According to r2SCAN, Ge4MoO11 (P-1) has a V/N of 9.8 Å³ per atom.
According to r²SCANh, SrLaNi2O6 (Fm-3m) has a formation energy from the elements of -2.17 eV/atom.
According to r2SCAN, Ti2Be2C3 (R-3m) has a ρ(300 K) for 8 nm × 8 nm wire from r2SCAN of 40.9 μΩ cm.
At the r2SCAN level, the (10-11) face of NiAs-type magnesium selenide shows a γ_surf of 0.66 J m-2.
At the r2SCAN level, Cu8AlGe (P21) shows a calculated band gap of 0.00 eV.
At the r2SCAN level, HfZrAl5Si (Imm2) shows a formation energy from the elements of -0.43 eV/atom.
According to r²SCAN+DMFT at 600 K with U = 6.1 eV, paramagnetic, with an assumed rate for phonons, VO2 (vanadium dioxide) (P42nm) (u: 6.1, double counting: following, bands: r2scan, kelvin: 600) (remark: with mostly assumed scattering) has a DMFT resistivity in the paramagnetic state at 600 K of 139 μΩ cm.
According to r²SCAN+rVV10, Hg2GeS2 (P-4m2) has a volumetric mass density of 7.21 g/cm^3 and a cohesive energy of 2.52 eV/atom.